Simulation summary

1. hydroxylated α-Al2O3(0001) surface with 15.3 bridging OH groups per nm², C atom (in C8H8O2Ru; bonded to H, 2 C and Ru; C-C 1.41 to 1.45 Å, C-Ru 2.19 Å; one of 2 alike) of the adsorbed product of the step Ru(chd)(CO)3 → Ru(chd)(CO)2* + CO (chd = 1,3-cyclohexadiene), coverage 0.73 per nm²: r2SCAN ΔSCF on r2SCAN+rVV10 geometries (remark: not checked against measurements; the product may have lower forms) core-level C 1s binding-energy shift (relative to C bonded to H, 2 C and Ru in gaseous Ru(chd)(CO)3, 1.43, 1.51 and 2.22 Å from its heavy neighbours) -0.84 eV, initial-state part of the C 1s shift (relative to C bonded to H, 2 C and Ru in gaseous Ru(chd)(CO)3, 1.43, 1.51 and 2.22 Å from its heavy neighbours) -0.28 eV, final-state (screening) part of the C 1s shift (relative to C bonded to H, 2 C and Ru in gaseous Ru(chd)(CO)3, 1.43, 1.51 and 2.22 Å from its heavy neighbours) -0.56 eV
2. (0001) face of ruthenium with 25% of its hcp hollows filled by oxygen in a 2×2 superstructure, C atom (bonded to 3 H and C; one of 2 alike) of intact adsorbed acetone, coverage 0.99 per nm²: RPBE ΔSCF on r2SCAN+rVV10 geometries (remark: not checked against measurements) core-level C 1s binding-energy shift (relative to C bonded to 3 H and C in gaseous acetone, after adding the adsorbate-free surface's work function) -1.09 eV
3. amorphous HfO2 with 6.7 OH per nm², C atom (in C5HF6O2; bonded to H and 2 C) of reacted hexafluoroacetylacetone (enol) (split into C5HF6O2 (on Hf) and H (on O)), coverage 0.84 per nm²: r2SCAN ΔSCF on r2SCAN+rVV10 geometries (remark: not checked against measurements; one small patch, and a learned potential made the glass; other products may be lower) C 1s CLS (ref. C bonded to H and 2 C in Hhfac gas) -2.43 eV, initial-state part of the C 1s shift (relative to C bonded to H and 2 C in gaseous Hhfac) -1.17 eV, final-state (screening) part of the C 1s shift (relative to C bonded to H and 2 C in gaseous Hhfac) -1.26 eV
4. half-monolayer (2×1) phase of O in triply coordinated sites on Mo(110), C atom (in C4H9S; bonded to 3 H and C) of reacted BuSH (split into C4H9S (on Mo) and H (on Mo)), coverage 0.89 per nm²: PBEsol ΔSCF on r2SCAN+rVV10 geometries (remark: not checked against measurements; other products may be lower; the hole is probably overscreened in this small cell) core-level C 1s binding-energy shift (relative to C bonded to 3 H and C in gaseous BuSH, after adding the adsorbate-free surface's work function) -0.84 eV
5. amorphous SiO2 with 4.1 OH per nm², C atom (in a molecule with no bond to the surface; bonded to 3 H and C; C-C 1.50 Å; one of 2 alike) of intact adsorbed (2,4-dimethylpentadienyl)(ethylcyclopentadienyl)ruthenium, coverage 0.69 per nm²: PBEsol ΔSCF on r2SCAN+rVV10 geometries (remark: not checked against measurements; one small patch, and a learned potential made the glass; the surface is metastable, as it has a lower form) core-level C 1s binding-energy shift (relative to C bonded to 3 H and C in gaseous Ru(EtCp)(dmpd), 1.51 Å from its heavy neighbour) 0.03 eV
6. Ir(111)-(2×2) with 0.25 ML of O in fcc sites, C atom (bonded to 3 H and C; one of 2 alike) of intact adsorbed AlMe2(OiPr), coverage 0.98 per nm²: PBEsol ΔSCF on r2SCAN+rVV10 geometries (remark: not checked against measurements; at best metastable, as a reacted form is lower) core-level C 1s binding-energy shift (relative to C bonded to 3 H and C in gaseous AlMe2(OiPr), after adding the adsorbate-free surface's work function) -0.75 eV
7. bare CoSi2(111), ending in a Si-Co-Si trilayer, C atom (in C2H5Zn; bonded to 2 H, C and Zn) of reacted ZnEt2 (split into C2H5Zn (on Co and Si) and C2H5 (on Si)), coverage 0.91 per nm²: r2SCAN ΔSCF on r2SCAN+rVV10 geometries (remark: not checked against measurements; other products may be lower) core-level C 1s binding-energy shift (relative to C bonded to 2 H, C and Zn in gaseous ZnEt2, after adding the adsorbate-free surface's work function) -1.67 eV, initial-state part of the C 1s shift (relative to C bonded to 2 H, C and Zn in gaseous ZnEt2, after adding the adsorbate-free surface's work function) 0.75 eV, final-state (screening) part of the C 1s shift (relative to C bonded to 2 H, C and Zn in gaseous ZnEt2, after adding the adsorbate-free surface's work function) -2.42 eV
8. bare (110) face of NiAl, C atom (in C4F4; bonded to 2 F and C) of reacted hexafluorobutadiene (split into 2 × F (on Al) and C4F4 (on Al and Ni)), coverage 1.08 per nm²: r2SCAN ΔSCF on r2SCAN+rVV10 geometries (remark: not checked against measurements; other products may be lower) C 1s binding energy shift with respect to C bound to 2 F and another C in gaseous C4F6 (adsorbate-free surface's work function added) -3.28 eV, C 1s BE shift due to initial-state effects (reference: C attached to 2 F and one other C in an isolated C4F6 molecule, after addition of the work function of the surface without adsorbate) 0.20 eV, final-state part of ΔBE(C 1s) vs. C bonded to 2 F and C in C4F6(g) (work function Φ of the adsorbate-free surface added) -3.48 eV
9. fully H-covered Si(110) (one terminal H per top Si), C atom (in C5H9O2; bonded to 2 C and O) of reacted acetylacetone (enol) (turned into C5H9O2 (with H from the slab, on Si)), coverage 0.80 per nm²: r2SCAN ΔSCF on r2SCAN+rVV10 geometries (remark: not checked against measurements; other products may be lower) C 1s core-level shift relative to C bonded to O and 2 C in gas-phase Hacac (heavy-atom neighbors at 1.31, 1.38 and 1.49 Å) -1.89 eV, initial-state part of the C 1s shift (relative to C bonded to O and 2 C in gaseous Hacac, 1.31, 1.38 and 1.49 Å from its heavy neighbours) -0.52 eV, final-state (screening) part of the C 1s shift (relative to C bonded to O and 2 C in gaseous Hacac, 1.31, 1.38 and 1.49 Å from its heavy neighbours) -1.37 eV
10. pristine (010) facet of Pnma NiSi (smallest lattice constant b), C atom (in C2H5; bonded to 3 H and C; one of 2 alike) of reacted GaEt3 (split into C2H5Ga (on Ni) and 2 × C2H5 (on Si)), coverage 0.89 per nm²: r2SCAN ΔSCF on r2SCAN+rVV10 geometries (remark: not checked against measurements; the thin slab distorts; the surface is metastable, as it has a lower form; other products may be lower) binding-energy shift of the C 1s photoemission line, vacuum-referenced by adding the adsorbate-free surface's work function, relative to C attached to 3 H and one C in gas-phase GaEt3 -1.20 eV, initial-state part of the C 1s shift (relative to C bonded to 3 H and C in gaseous GaEt3, after adding the adsorbate-free surface's work function) 0.93 eV, final-state (screening) part of the C 1s shift (relative to C bonded to 3 H and C in gaseous GaEt3, after adding the adsorbate-free surface's work function) -2.13 eV
11. GaAs(110) with 1 ML of OH on Ga and 1 ML of H on As (1 ML = one per top-layer atom of that element), C atom (in C3H9Si; bonded to 3 H and Si; one of 3 alike) of the adsorbed product of the step O-H* + SiMe3(NMe2) → O-SiMe3* + HNMe2, coverage 0.74 per nm²: HSE06 ΔSCF on r2SCAN+rVV10 geometries (remark: not checked against measurements; the surface is metastable, as it has a lower form; the product may have lower forms) C 1s core-electron binding energy (CEBE) relative to that of C with 3 H and one Si as bonded neighbours in the free Me3SiNMe2 molecule -1.09 eV
12. bare a-InGaZnO4 surface, C atom (bonded to 3 H and C; C-C 1.53 Å; one of 3 alike) of intact adsorbed SiH3(NiPr2), coverage 0.86 per nm²: r2SCAN ΔSCF on r2SCAN+rVV10 geometries (remark: not checked against measurements; one small patch, and a learned potential made the glass; partly dissociated, with a bond stretched by over 18%; at best metastable, as a reacted form is lower; a bond of the surface opens) C 1s core-electron binding energy shift (ΔCEBE) relative to C bound to 3 H and C in an isolated SiH3(NiPr2) molecule 0.73 eV, ΔBE_initial-state(C 1s) vs. C bonded to 3 H and C in SiH3(NiPr2)(g) 1.58 eV, final-state contribution to the C 1s core-level shift relative to C bonded to 3 H and C in gas-phase SiH3(NiPr2) -0.85 eV
13. bare monoclinic ZrO2(-111), C atom (bonded to 3 F and C; one of 2 alike) of intact adsorbed hexafluoroacetylacetone (enol), coverage 0.75 per nm²: r2SCAN ΔSCF on r2SCAN+rVV10 geometries (remark: not checked against measurements; at best metastable, as a reacted form is lower) ΔBE(C 1s) vs. Hhfac(g) (C bonded to 3 F and C, heavy neighbors at 1.34, 1.34, 1.34, 1.52 Å) -1.83 eV, initial-state part of the C 1s shift (relative to C bonded to 3 F and C in gaseous Hhfac, 1.34, 1.34, 1.34 and 1.52 Å from its heavy neighbours) -0.65 eV, final-state (screening) part of the C 1s shift (relative to C bonded to 3 F and C in gaseous Hhfac, 1.34, 1.34, 1.34 and 1.52 Å from its heavy neighbours) -1.18 eV
14. bare (110) face of RuAl, C atom (bonded to 3 H and N, and to Ru of the surface; one of 4 alike) of intact adsorbed Ta(NMe2)5, coverage 1.00 per nm²: PBEsol ΔSCF on r2SCAN+rVV10 geometries (remark: not checked against measurements; at best metastable, as a reacted form is lower) ΔEB(C 1s) relative to C bound to 3 H and N in PDMAT vapor, vacuum-referenced by adding the adsorbate-free surface's work function -0.67 eV
15. (111) face of TiN with a full O adlayer, one-third H-capped, occupying the positions of the missing next N layer, C atom (in C5H14AlO; bonded to H, O and 2 C) of reacted AlMe2(OiPr) (turned into C5H14AlO (with H from the slab, on O)), coverage 1.08 per nm²: RPBE ΔSCF on r2SCAN+rVV10 geometries (remark: not checked against measurements; an idealized termination; other products may be lower; the hole is probably overscreened in this small cell) core-level C 1s binding-energy shift (relative to C bonded to H, O and 2 C in gaseous AlMe2(OiPr), after adding the adsorbate-free surface's work function) -0.58 eV
16. clean Rh(111) surface, C atom (bonded to O and 2 C, and to Rh of the surface; C-O 1.37 Å, C-C 1.47 to 1.52 Å, C-surface Rh 2.12 Å) of intact adsorbed hexafluoroacetylacetone (enol), coverage 1.01 per nm²: PBEsol ΔSCF on r2SCAN+rVV10 geometries (remark: not checked against measurements) core-level C 1s binding-energy shift (relative to C bonded to O and 2 C in gaseous Hhfac, 1.23, 1.43 and 1.54 Å from its heavy neighbours, after adding the adsorbate-free surface's work function) -3.59 eV
17. clean β-Si3N4(0001) surface, C atom (bonded to H and 2 C, and to Si of the surface; C-C 1.47 to 1.57 Å, C-surface Si 1.95 Å) of intact adsorbed aniline, coverage 0.67 per nm²: r2SCAN ΔSCF on r2SCAN+rVV10 geometries (remark: not checked against measurements; the surface is metastable, as it has a lower form) core-level C 1s binding-energy shift (relative to C bonded to H and 2 C in gaseous aniline, 1.39 and 1.39 Å from its heavy neighbours) 0.22 eV, initial-state part of the C 1s shift (relative to C bonded to H and 2 C in gaseous aniline, 1.39 and 1.39 Å from its heavy neighbours) 1.60 eV, final-state (screening) part of the C 1s shift (relative to C bonded to H and 2 C in gaseous aniline, 1.39 and 1.39 Å from its heavy neighbours) -1.38 eV
18. clean W(110) surface, C atom (in C6H5CoO; bonded to O and Co, and to 3 W of the surface) of reacted CoCp(CO)2 (split into C6H5CoO (on W) and CO (on W)), coverage 0.88 per nm²: r2SCAN ΔSCF on r2SCAN+rVV10 geometries (remark: not checked against measurements; other products may be lower) C 1s binding energy shift vs. C bound to O and Co in gaseous CpCo(CO)2 (adsorbate-free surface's work function added) -3.63 eV, initial-state part of the C 1s shift (relative to C bonded to O and Co in gaseous CoCp(CO)2, after adding the adsorbate-free surface's work function) 0.01 eV, final-state (screening) part of the C 1s shift (relative to C bonded to O and Co in gaseous CoCp(CO)2, after adding the adsorbate-free surface's work function) -3.64 eV
19. pristine wurtzite ZnO(10-10), C atom (in C4H12HfN2; bonded to 3 H and N; C-N 1.47 Å; one of 3 alike) of the adsorbed product of the step Hf(NMe2)3* → Hf(NMe2)2* + NMe2* (earlier: Hf(NMe2)4 dissociates at its bond to NMe2), coverage 0.75 per nm²: r2SCAN ΔSCF on r2SCAN+rVV10 geometries (remark: not checked against measurements; the product may have lower forms) C 1s XPS chemical shift vs. C bonded to 3 H and one N in gaseous tetrakis(dimethylamido)hafnium -0.33 eV, initial-state component of the C 1s XPS chemical shift with respect to C bonded to 3 H and N in gaseous tetrakis(dimethylamido)hafnium 0.76 eV, electronic relaxation contribution to the carbon 1s core-electron binding energy shift relative to C bound to 3 H and N in gas-phase Hf[N(CH3)2]4 -1.09 eV
20. bare MgO(100), C atom (bonded to 2 H, N and C; one of 4 alike) of intact adsorbed Zr(NEtMe)4, coverage 0.71 per nm²: r2SCAN ΔSCF on r2SCAN+rVV10 geometries (remark: not checked against measurements) core-level C 1s binding-energy shift (relative to C bonded to 2 H, N and C in gaseous Zr(NEtMe)4) -0.67 eV, initial-state part of the C 1s shift (relative to C bonded to 2 H, N and C in gaseous Zr(NEtMe)4) 0.18 eV, final-state (screening) part of the C 1s shift (relative to C bonded to 2 H, N and C in gaseous Zr(NEtMe)4) -0.85 eV